* MnP-type PdSi (space group Pnma), Pd 3d core level, reference: palladium, in space group 225: r²SCAN core-level binding energy referenced to the Fermi level 337.61 eV, core-level shift 2.53 eV, initial-state shift 1.90 eV, final-state contribution to the CLS 0.63 eV